{"compound": "Ir (iridium)", "space_group": "Fm-3m, #225", "system": "in biaxial tension in (100), equal strains in the plane, free along its normal", "method": "r²SCAN", "remark": "past the first instability in r2SCAN", "out-of-plane strain at 14% biaxial strain [%]": -15.4}
{"compound": "CoSi2 (cobalt disilicide)", "space_group": "Fm-3m, #225", "system": "fluorite-type structure, in shear on (111) along [-1-12], other stresses relaxed", "method": "r²SCAN", "strain perpendicular to the slip plane at a shear strain of 1.4% [%]": 0.0, "strain perpendicular to the slip plane at a shear strain of 3.5% [%]": -0.1, "strain perpendicular to the slip plane at a shear strain of 7% [%]": -0.4, "strain perpendicular to the slip plane at a shear strain of 10.5% [%]": -0.9}